First-principles data

[r2SCAN+rVV10] bilayer BaPSe3: normal stiffness = 61.9 GPa/nm, shear stiffness = 9.62 GPa/nm, z_min(upper-layer nuclei) − z_max(lower-layer nuclei) = 3.13 Å
[r2SCAN+rVV10] bilayer CoTe: normal stiffness = 42.9 GPa/nm, shear stiffness = 29.1 GPa/nm, z_min(upper-layer nuclei) − z_max(lower-layer nuclei) = 3.10 Å